Computed values

Crystal  Case  Theory  A_iso(¹³C) [MHz]  Axial component b of the carbon-13 hyperfine tensor (A∥ = a + 2b) [MHz]  Voronoi spin population of the atom [electrons]
4H-SiC  substitutional As on the Si site adjacent to substitutional vanadium on the Si site, 4H polytype, charge +1, spin 1/2, on the hexagonal site of Si and the quasi-cubic site of Si, about Cs symmetry, nucleus: C with 3 Si at 1.87 Å and 1 V at 1.97 Å, 1.97 Å from the atom with the most spin  DD-PBE0 on HSE06 geometries  -15.4  1.57  -0.003